Computed values

Compound & Symmetry & Case & Theory & Remark & Result \\
\hline
LiAgTa2O6 & R32, #155 & - & LDA & - & electron band mass 0.61 m0 \\
Si2CGe & P3m1, #156 & (11-20)-oriented surface, film 6.8 angstroms in thickness & PBE & doubtful: it includes the strain energy of another functional's geometry & surface energy 0.17 J/m^2 \\
Ti4C3N & Pm-3m & - & LDA & - & density of states within about 0.4 eV of the Fermi energy 0.221 states/eV per atom; modulus of rigidity (Hill average) 221.6 GPa; Young's modulus E in the Hill approximation 533.9 GPa; TiN–TiC mixing energy (Fm-3m endmembers as reference) -34.00 meV/atom; Poisson's ratio (Voigt–Reuss–Hill average) 0.204; aggregate compressional wave velocity VP 10.62 km/s \\
Cu2FeGeS4 & Fmm2, #42 & In on the Fe site, 1 of 4 replaced & PET-OMat-S (machine-learned potential) & - & ΔE_sub -0.18 eV \\
MoReSn2S8 & Pmm2, #25 & Sb on the Sn site (site 2 of 2), 1 of 4 replaced & PBE+D3(BJ) & - & cell parameter a 3.299 Å; lattice parameter b 11.73 Å; unit-cell edge length c 6.226 Å; mean distance between the dopant and its 6 nearest neighbours 2.654 Å; change in average atomic volume -0.314 % \\
SiO2 & P1, #1 & neutral Li interstitial, 24-site supercell, μ_Si at the Si-rich limit & MACE-MPA-0 (machine-learned potential) & - & defect formation energy -1.02 eV \\
ZrVWC2 & R3m, #160 & - & SevenNet-l3i5 (machine-learned potential) & - & incompressibility 220 GPa \\
ordered Ge1.5Si1.5N4 & R-3m, #166 & neutral Li interstitial, 28-atom supercell, elemental reference states & PBE+D3(BJ) & doubtful: it includes the strain energy of another functional's geometry & defect formation energy 2.37 eV \\
M'-LuTaO4 & P2/c & (010) surface, 10.8 Å film & PBEsol & - & E_vac − E_CBM 3.65 eV \\
Hf2Nb4C5 & C2, #5 & - & PET-OMat-S (machine-learned potential) & - & average volume per atom 12.8 Å3/atom \\
SnC3Si20 & P3m1, #156 & - & PBE & doubtful: the cell and its end members may not have kept one structure & SnSi5–CSi5 mixing energy (P3m1 endmembers as reference) -8.007 meV/atom \\
SnPb2SeTe2 & P-3m1, #164 & (11-20)-oriented surface, film 8.9 angstroms in thickness & r2SCAN & - & ionisation energy 4.66 eV \\